Simulation summary

TiPo (P6$_{3}$/mmc), (11$\bar{2}$0) face, film 3.7 angstroms in thickness; LDA; DOS near E$_{F}$ (about ±0.4 eV) 2.073 states/eV per atom
W$_{3}$TaS$_{3}$Se$_{5}$ (P1), rhenium replacing tungsten (next to 1 S and 5 Se), on 1 of 6 sublattice sites; HSE06+D3(BJ); DOS near E$_{F}$ (about ±0.4 eV) 0.207 states/eV per atom